Calculations on Mn substituting for Al in FeAl (space group Pm-3m) (1 in 16) with EV93 yield an electronic DOS in a window of about ±0.4 eV centered on the Fermi energy of 1.102 states/eV per atom, an electron spin polarization in an energy window around EF of -57.34 %, a total spin moment ms of the cell of 12.62 μB and a maximum local spin moment of 1.979 μB.
Calculations on Nb₂Al (space group I4/mcm, #140) with HSE12 yield an electronic DOS in a window of about ±0.4 eV centered on the Fermi energy of 0.472 states/eV per atom.
With r²SCAN, we obtain for Mo on the Ge site in inverse Heusler Fe₂CoGe (25% Mo-doped) (remark: doubtful) an electronic DOS in a window of about ±0.4 eV centered on the Fermi energy of 0.511 states/eV per atom, an electron spin polarization in an energy window around EF of 2.44 %, a total spin moment ms of the cell of 22.06 μB and a maximum local spin moment of 2.966 μB.
With MS1, we obtain for Sr₃Ca₂Al₅Sn (space group P-6m2, #187) an electronic DOS in a window of about ±0.4 eV centered on the Fermi energy of 0.404 states/eV per atom.
With HISS, we obtain for a neutral Al-on-Cu antisite in RuCu₃Al₈ (space group Pm-3m, #221) (simulation box of 24 atoms) an electronic DOS in a window of about ±0.4 eV centered on the Fermi energy of 0.310 states/eV per atom.
Calculations on Ti₆PtAu (space group Pm-3, #200) with r²SCAN yield an electronic DOS in a window of about ±0.4 eV centered on the Fermi energy of 1.094 states/eV per atom.
Calculations on Re₃MoO₁₂ (space group Pmmm, #47) with PBEsol yield an electronic DOS in a window of about ±0.4 eV centered on the Fermi energy of 0.208 states/eV per atom.
Calculations on a neutral In-on-Ga antisite in In₃GaP₂Sb₂ (space group R3m, #160) (simulation box of 32 atoms) with AM05 yield an electronic DOS in a window of about ±0.4 eV centered on the Fermi energy of 0.044 states/eV per atom.
With HSE06, we obtain for S on the N site (next to 3 Mo and 2 Zr) in ZrMoN₂ (space group P-6m2, #187) (on 1 of 16 sublattice sites) an electronic DOS in a window of about ±0.4 eV centered on the Fermi energy of 0.299 states/eV per atom.
With HSE06, we obtain for a neutral Se vacancy (6-fold site) in CaY6Se8 (space group Fm-3m) (60-atom cell) (remark: doubtful) an electronic DOS in a window of about ±0.4 eV centered on the Fermi energy of 0.317 states/eV per atom.
Calculations on a neutral As-on-Ag antisite in Ca₂Pd₃AgAs₄ (space group P-4m2, #115) (simulation box of 40 atoms) with HSE06 yield an electronic DOS in a window of about ±0.4 eV centered on the Fermi energy of 0.297 states/eV per atom.
Calculations on Co on the Cu site in RhNiCuZn (space group F-43m, #216) (on 1 of 8 sublattice sites) with r²SCAN yield an electronic DOS in a window of about ±0.4 eV centered on the Fermi energy of 0.814 states/eV per atom, an electron spin polarization in an energy window around EF of -48.63 %, a total spin moment ms of the cell of 7.598 μB and a maximum local spin moment of 2.368 μB.